Simulation summary

[HSE06] anatase TiO2, nickel dopant on a titanium site, charge -1, spin 1/2, about D2d symmetry, nucleus: Ti with 6 O at 1.85 to 1.99 Å, 3.75 Å from the atom with the most spin, mean of 4 alike (remark: hardly checked against measurements for such a metal): ⁴⁷Ti hyperfine matrix eigenvalue with the smallest absolute value = -0.26 MHz, ⁴⁷Ti principal hyperfine coupling constant (intermediate in magnitude) = -0.66 MHz, ⁴⁷Ti principal hyperfine coupling constant (largest in magnitude) = -1.32 MHz, core-polarization contribution to the ⁴⁷Ti isotropic hyperfine coupling = 0.70 MHz
[HSE06] o-HfO2 [Pca21], nitrogen dopant on an oxygen site neighboring a titanium dopant on a hafnium site, charge 0, spin 1/2, on the O site with 3 Hf at a mean 2.10 Å, about C1 symmetry, nucleus: Ti with 1 N at 1.94 Å and 6 O at 2.03 to 2.28 Å, part of the defect, 1.94 Å from the atom with the most spin (remark: transition-metal guests' couplings missed their lab check; this charge is never the stable one; the electron may be partly the host's own): ⁴⁷Ti hyperfine matrix eigenvalue with the smallest absolute value = 3.85 MHz, ⁴⁷Ti principal hyperfine coupling constant (intermediate in magnitude) = 4.56 MHz, ⁴⁷Ti principal hyperfine coupling constant (largest in magnitude) = 5.27 MHz, core-polarization contribution to the ⁴⁷Ti isotropic hyperfine coupling = -1.58 MHz